{"formula": "rhombohedral InScO3(11-20) slab", "sg": "R3m, rhombohedral", "case": "slab thickness = 6.8 Å", "xc": "r²SCAN", "mean nearest-neighbor separation [Å]": 2.021, "film thickness measured between the outermost atomic centers [Å]": 5.624, "minimum interatomic distance [Å]": 1.950}